tetragonal Ta2PdSi2 (No. 127), cell parameters taken from Hf2PdSi2 / PBEsol / electronic DOS in a window of about ±0.2 eV centered on the Fermi energy 0.634 states/eV per atom